| Compound | Space group | Functional | Imaginary part of the interband dielectric function at 3 eV | Imaginary part of the interband dielectric function at 5 eV |
|---|---|---|---|---|
| RbCuBr3 | I4/mmm | r2SCAN+U+rVV10 | 0.32 | 0.81 |